compound & symmetry & method & result \\
\hline
Cd3Sn2PbAs3Sb3 & Cm & DFT-r2SCAN & avg. distance from Sn to its 4 NNs 2.796 Å; avg. distance from Pb to its 4 NNs 2.886 Å \\
ordered Sn$_{0.5}$Si$_{0.5}$O$_2$ & Pc & DFT-r2SCAN & avg. distance from Sn to its 4 NNs 1.946 Å \\